Compound & Space group & Method & Minimum distance from Si to any other atom [Å] \\
\hline
Ge$_{2}$Si & C2/m, monoclinic & PBEsol & 2.350 \\
SiO$_{2}$ (silica) & C2/c, monoclinic & PBE & 1.616 \\
SiGe & Cm & PBE & 2.369 \\